CdHgSTe (No. 115) was studied in HSEsol, where its theoretical maximum gap around the Fermi energy equals 0.470 eV and its theoretical energy gap between occupied and unoccupied states equals 0.470 eV.

Experiment gives WTe2 (1T') a band gap of 0.06 eV (monolayer, film, epitaxial, approximate, spin-orbit gap, STS and ARPES). Within RPBE, 2H-tungsten(IV) telluride (No. 194) is found to have a theoretical maximum gap around the Fermi energy of 0.796 eV and a theoretical energy gap between occupied and unoccupied states of 0.796 eV.

Within DFT (PBE), HgO₂Zn (No. 156) is found to have a theoretical maximum gap around the Fermi energy of 0.346 eV and a theoretical energy gap between occupied and unoccupied states of 0.000 eV.

A neutral Te vacancy (site 2 of 3) in a sheet of Bi4SeTe5 (20-atom cell) was studied in DFT-LDA, where its theoretical maximum gap around the Fermi energy equals 0.455 eV and its theoretical energy gap between occupied and unoccupied states equals 0.455 eV.